With r2SCAN on r2SCAN+rVV10 geometries, we obtain for a Ru atom (in HO2Ru; bonded to H and 2 O, and to C of the surface) of reacted RuO4 (split into HORu (with H from the slab, on C) and 3 × O (on Si)) on (111) face of silicon in which each topmost atom carries one CH3 (coverage 0.87 per nm²) (remark: other products may be lower; less sure, as electrons probably drifted into a level that the hole pulls down) a Bader charge of Ru with the core hole (hole charge included) of 0.74 e and an adsorbate's uptake of Bader electrons in response to core ionisation (overstates the charge transfer) of 0.73.